1. Cu2ZnGeSe2S2 (Fmm2): r2SCAN meta-GGA (remark: without LO-TO splitting) highest phonon wavenumber at q = 0 (without LO–TO splitting) 337 cm⁻¹
2. HfTiO4 (I41md): r2SCAN meta-GGA (remark: without LO-TO splitting) highest phonon wavenumber at q = 0 (without LO–TO splitting) 813 cm⁻¹